DFT results

HSE run on CaMgS₂, slab model of the (001) surface, roughly 8 angstroms thick, using the ordered phase's crystallographic axes, outermost magnesium atoms replaced by manganese finished: ionization energy = 5.17 eV